DFT results

Sn2PtS3Se3 [P3m1, no. 156], under biaxial strain of +0.8% in the (0001) plane by MACE-MPA-0+D3(BJ) (machine-learned potential) → total energy per atom referenced to zero strain 1.396 meV per atom, average in-plane normal stress (+ tensile, − compressive) 1.213 GPa
B2 FeSi, under biaxial strain of +1% in the (111) plane by PBEsol → total energy per atom referenced to zero strain 2.456 meV per atom, average in-plane normal stress (+ tensile, − compressive) 3.899 GPa
Ta3NbRu3Co [Amm2, no. 38], [100], [001] shear strain component = +3% by PBEsol → total energy per atom referenced to zero strain 2.461 meV per atom, shear component of the stress tensor 1.759 GPa
TiRh7 [Fm-3m, no. 225], under biaxial strain of +2% in the (110) plane by PBEsol → total energy per atom referenced to zero strain 19.25 meV per atom, average in-plane normal stress (+ tensile, − compressive) 10.86 GPa
InGa3N3Sb [Cm, no. 8], under biaxial strain of -1.2% in the (001) plane by SevenNet-l3i5 (machine-learned potential) → total energy per atom referenced to zero strain 0.829 meV per atom, average in-plane normal stress (+ tensile, − compressive) -0.581 GPa
ordered Cd0.5Zn0.5O [P3m1, no. 156], uniaxial [1-100] strain of +1% by PBEsol → total energy per atom referenced to zero strain 0.283 meV per atom, uniaxial stress (tension positive) 0.723 GPa
PbO2 [Pnma, no. 62], +1.5% biaxial (010) strain at constant perpendicular cell length by MACE-MPA-0 (machine-learned potential) → total energy per atom referenced to zero strain 4.363 meV per atom, average in-plane normal stress (+ tensile, − compressive) 3.148 GPa
hexagonal PdTe, [1-100], [0001] shear strain component = +1.5% by SevenNet-0 (machine-learned potential) → total energy per atom referenced to zero strain 0.171 meV per atom, shear component of the stress tensor 0.161 GPa
Cu2GaAlO4 [P-3m1], +1.6% biaxial strain in the (0001) plane by LDA → total energy per atom referenced to zero strain 5.086 meV per atom, average in-plane normal stress (+ tensile, − compressive) 4.871 GPa
LaCuAg3Si2 [Amm2], +3% biaxial strain in the (001) plane, other dimensions held by r²SCAN (remark: doubtful) → total energy per atom referenced to zero strain 19.85 meV per atom
Pt7Ni [Fm-3m, no. 225], uniaxial [111] strain of -1% by MACE-MPA-0 (machine-learned potential) → total energy per atom referenced to zero strain 1.071 meV per atom, uniaxial stress (tension positive) -2.269 GPa
ZrIrCo4 [F-43m], +0.5% uniaxial strain along [001] by PET-OMat-S (machine-learned potential) → total energy per atom referenced to zero strain 0.206 meV per atom, uniaxial stress (tension positive) 0.989 GPa
Sn7S6Se [R-3], +1.5% biaxial strain in the (11-20) plane by PET-MAD-S 1.6 (machine-learned potential) → total energy per atom referenced to zero strain 1.863 meV per atom, average in-plane normal stress (+ tensile, − compressive) 0.706 GPa
Ta2W5 [C2/m, no. 12], under biaxial strain of +1% in the (001) plane by CHGNet 0.3.0 (machine-learned potential) → total energy per atom referenced to zero strain 1.674 meV per atom, average in-plane normal stress (+ tensile, − compressive) 1.668 GPa
beta-As2Te3 [R-3m, no. 166], uniaxially strained by +2.4% along [0001], zero transverse strain by LDA → total energy per atom referenced to zero strain 2.916 meV per atom, uniaxial stress (tension positive) 1.353 GPa
FeB4 [Pnnm, no. 58], uniaxial [010] strain of +2% by MACE-MPA-0 (machine-learned potential) → total energy per atom referenced to zero strain 5.189 meV per atom, uniaxial stress (tension positive) 11.60 GPa
Ga7AlAs2Sb6 [Pm, no. 6], under biaxial strain of +2.4% in the (001) plane by PBEsol → total energy per atom referenced to zero strain 7.327 meV per atom, average in-plane normal stress (+ tensile, − compressive) 1.856 GPa
BeCd3Te4 [I-42m, no. 121], [100], [001] shear strain component = +2.25% by PET-MAD-S 1.6 (machine-learned potential) → total energy per atom referenced to zero strain 1.094 meV per atom, shear component of the stress tensor 0.516 GPa
Hf2NbAl [Cmcm], -3% uniaxial strain along [001] by MACE-MPA-0 (machine-learned potential) → total energy per atom referenced to zero strain 8.795 meV per atom, uniaxial stress (tension positive) -4.935 GPa
lonsdaleite Ge, under biaxial strain of +4.5% in the (11-20) plane by GFN1-xTB (tight binding) → total energy per atom referenced to zero strain 37.51 meV per atom, average in-plane normal stress (+ tensile, − compressive) 5.065 GPa
InAl2 [P-3m1], -2% biaxial strain in the (0001) plane by PBEsol (remark: doubtful) → total energy per atom referenced to zero strain 7.699 meV per atom
SiO2 [P21, no. 4], [100], [010] shear strain component = +4.5% by PET-MAD-S 1.6 (machine-learned potential) → total energy per atom referenced to zero strain 2.550 meV per atom, shear component of the stress tensor 1.203 GPa
ZnCdHg4S2Se4 [Cm, no. 8], under biaxial strain of +4.5% in the (100) plane by Stillinger-Weber (force field) → total energy per atom referenced to zero strain 30.45 meV per atom, average in-plane normal stress (+ tensile, − compressive) 4.041 GPa
B19 TiAu [Pmma], -1.5% uniaxial strain along [010] by PET-OMat-S (machine-learned potential) → total energy per atom referenced to zero strain 0.609 meV per atom, uniaxial stress (tension positive) -0.758 GPa